Computed values

When Nb3ZrTi2N6 [P4/mmm] is calculated with PET-OMat-S (machine-learned potential), the elastic constant C$_{44}$ is 76.82 GPa, the Poisson's ratio (Hill) is 0.305, the v$_L$ (polycrystal) is 7.672 km s⁻¹, the transverse acoustic velocity v$_T$ in polycrystalline form is 4.065 km s⁻¹ and the Debye characteristic temperature from elastic data is 611.4 K.
When ordered AlAs$_{0.5}$Sb$_{0.5}$ [R3m] is calculated with PET-MAD-S 1.6 (machine-learned potential), the elastic constant C$_{44}$ is 29.46 GPa, the Poisson's ratio (Hill) is 0.266, the theoretical Vickers hardness (H$_v$, empirical model) is 4.834 GPa, the v$_L$ (polycrystal) is 5.026 km s⁻¹, the transverse acoustic velocity v$_T$ in polycrystalline form is 2.837 km s⁻¹ and the Debye characteristic temperature from elastic data is 316.5 K.
We ran PET-OMAD-S (machine-learned potential) on BaLaCu$_2$Zn$_2$ [P$\bar{3}$m1] (remark: doubtful: it relaxed to a cell whose proportions differ from the given one's by over 8%) and found that its elastic constant C$_{44}$ is 9.84 GPa, its Poisson's ratio (Hill) is 0.366, its v$_L$ (polycrystal) is 3.104 km s⁻¹, its transverse acoustic velocity v$_T$ in polycrystalline form is 1.428 km s⁻¹ and its Debye characteristic temperature from elastic data is 168.7 K.
When Nb$_3$Ru [Fm$\bar{3}$m] is calculated with GGA-PBEsol, the elastic constant C$_{44}$ is 77.90 GPa, the Poisson's ratio (Hill) is 0.314, the v$_L$ (polycrystal) is 6.024 km s⁻¹, the transverse acoustic velocity v$_T$ in polycrystalline form is 3.138 km s⁻¹ and the Debye characteristic temperature from elastic data is 413.0 K.
When TiAgAl [P6$_3$/mmc] is calculated with PET-OMat-S (machine-learned potential), the elastic constant C$_{44}$ is 44.26 GPa, the Poisson's ratio (Hill) is 0.282, the v$_L$ (polycrystal) is 5.446 km s⁻¹, the transverse acoustic velocity v$_T$ in polycrystalline form is 3.001 km s⁻¹ and the Debye characteristic temperature from elastic data is 389.1 K.
When SrReF$_6$ [R$\bar{3}$] is calculated with SevenNet-0+D3(BJ) (machine-learned potential) (remark: doubtful: it relaxed to a cell whose proportions differ from the given one's by over 8%), the elastic constant C$_{44}$ is 13.93 GPa, the Poisson's ratio (Hill) is 0.260, the v$_L$ (polycrystal) is 2.149 km s⁻¹, the transverse acoustic velocity v$_T$ in polycrystalline form is 1.223 km s⁻¹ and the Debye characteristic temperature from elastic data is 156.4 K.
When Ir$_3$Ge [I4/mcm] is calculated with SevenNet-0 (machine-learned potential), the elastic constant C$_{44}$ is 53.64 GPa, the highest Gamma-point phonon wavenumber of the calculated cell is 207.2 cm-1, the Poisson's ratio (Hill) is 0.415, the v$_L$ (polycrystal) is 4.333 km s⁻¹, the transverse acoustic velocity v$_T$ in polycrystalline form is 1.652 km s⁻¹ and the Debye characteristic temperature from elastic data is 228.7 K.
We ran PET-OMAD-S (machine-learned potential) on AgCuAl$_2$Te$_4$ [I$\bar{4}$2m] and found that its elastic constant C$_{44}$ is 24.25 GPa, its Poisson's ratio (Hill) is 0.345, its v$_L$ (polycrystal) is 3.768 km s⁻¹, its transverse acoustic velocity v$_T$ in polycrystalline form is 1.833 km s⁻¹ and its Debye characteristic temperature from elastic data is 200.8 K.
When CoNi$_3$ [R$\bar{3}$m] is calculated with MACE-MPA-0 (machine-learned potential), the elastic constant C$_{44}$ is 89.89 GPa, the Poisson's ratio (Hill) is 0.295, the v$_L$ (polycrystal) is 6.260 km s⁻¹, the transverse acoustic velocity v$_T$ in polycrystalline form is 3.375 km s⁻¹ and the Debye characteristic temperature from elastic data is 505.2 K.
When rhombohedral ordered Ba2AsBr0.5I0.5 [R-3m] is calculated with SevenNet-0 (machine-learned potential), the elastic constant C$_{44}$ is 12.56 GPa, the Poisson's ratio (Hill) is 0.286, the v$_L$ (polycrystal) is 2.924 km s⁻¹, the transverse acoustic velocity v$_T$ in polycrystalline form is 1.602 km s⁻¹ and the Debye characteristic temperature from elastic data is 154.1 K.
We ran HSE on Ba$_2$CaH$_6$ [Fm$\bar{3}$m] and found that its elastic constant C$_{44}$ is 10.86 GPa, its Poisson's ratio (Hill) is 0.246, its v$_L$ (polycrystal) is 3.655 km s⁻¹, its transverse acoustic velocity v$_T$ in polycrystalline form is 2.122 km s⁻¹ and its Debye characteristic temperature from elastic data is 272.4 K.
When Cd$_2$HgZn$_3$Se$_6$ [P3m1] is calculated with Stillinger-Weber (force field), the elastic constant C$_{44}$ is 21.61 GPa, the Poisson's ratio (Hill) is 0.302, the v$_L$ (polycrystal) is 3.992 km s⁻¹, the transverse acoustic velocity v$_T$ in polycrystalline form is 2.125 km s⁻¹ and the Debye characteristic temperature from elastic data is 241.3 K.
When BaMn$_2$PAs [I4mm] is calculated with SevenNet-0 (machine-learned potential), the elastic constant C$_{44}$ is 31.10 GPa, the Poisson's ratio (Hill) is 0.277, the v$_L$ (polycrystal) is 4.060 km s⁻¹, the transverse acoustic velocity v$_T$ in polycrystalline form is 2.253 km s⁻¹ and the Debye characteristic temperature from elastic data is 277.1 K.
We ran SevenNet-l3i5 (machine-learned potential) on MnSiAl [P42/mmc] and found that its elastic constant C$_{44}$ is 39.60 GPa, its Poisson's ratio (Hill) is 0.360, its v$_L$ (polycrystal) is 7.313 km s⁻¹, its transverse acoustic velocity v$_T$ in polycrystalline form is 3.424 km s⁻¹ and its Debye characteristic temperature from elastic data is 466.1 K.
When ordered In$_{0.4}$Al$_{0.6}$Sb [I$\bar{4}$m2] is calculated with PET-OMAD-S (machine-learned potential), the elastic constant C$_{44}$ is 31.48 GPa, the Poisson's ratio (Hill) is 0.274, the theoretical Vickers hardness (H$_v$, empirical model) is 3.652 GPa, the v$_L$ (polycrystal) is 3.981 km s⁻¹, the transverse acoustic velocity v$_T$ in polycrystalline form is 2.222 km s⁻¹ and the Debye characteristic temperature from elastic data is 234.1 K.
When ZnIn$_2$SnN$_4$ [I$\bar{4}$] is calculated with PET-OMAD-S+D3(BJ) (machine-learned potential), the elastic constant C$_{44}$ is 81.68 GPa, the Poisson's ratio (Hill) is 0.328, the v$_L$ (polycrystal) is 5.619 km s⁻¹, the transverse acoustic velocity v$_T$ in polycrystalline form is 2.844 km s⁻¹ and the Debye characteristic temperature from elastic data is 392.2 K.